Calculated properties

[HSE06 hybrid DFT] monoclinic MgRh2SiSnY (C2/m, #12) (remark: doubtful: it includes the strain energy of another functional's geometry): energy of mixing from MgYRh2Sn2 and MgYRh2Si2 in the P-3m1 structure = -18.03 meV/atom